DFT (PBEsol) gives Zr2Si3 (space group #59) an elastic shear modulus of 99 GPa and a Young's modulus of 241 GPa.

DFT (r2SCAN) gives CaPt3O6 (space group #65) an elastic shear modulus of 73 GPa and a Young's modulus of 195 GPa.

DFT (r2SCAN) predicts that TaFeAl (space group Imma) has an elastic shear modulus of 127 GPa and a Young's modulus of 308 GPa.

r2SCAN+rVV10 gives LiRu2Cu (space group #164) an elastic shear modulus of 42 GPa and a Young's modulus of 115 GPa.

r2SCAN+U gives LaNiF6 (space group #2) an elastic shear modulus of 37 GPa and a Young's modulus of 97 GPa.

DFT (r2SCAN) gives Ti2MoN3 (space group P-3m1) an elastic shear modulus of 165 GPa and a Young's modulus of 422 GPa.

r2SCAN+D4 predicts that VO2(OH)·H2O (space group #7) has an elastic shear modulus of 41 GPa and a Young's modulus of 93 GPa.

DFT (r2SCAN) predicts that Ca3Hf7C5O3N2 (space group #123) has an elastic shear modulus of 151 GPa and a Young's modulus of 360 GPa.

DFT (PBEsol) predicts that Cs2RuRh3Sb4 (space group #21) has an elastic shear modulus of 25 GPa and a Young's modulus of 61 GPa.

DFT (r2SCAN) gives Ge3Si (space group #115) an elastic shear modulus of 60 GPa and a Young's modulus of 142 GPa.

DFT (r2SCAN) gives Ta3Pd5Te2 (space group #38) an elastic shear modulus of 30 GPa and a Young's modulus of 75 GPa.

DFT (r2SCAN) predicts that Zr5Si4 (space group P41212) has an elastic shear modulus of 89 GPa and a Young's modulus of 220 GPa.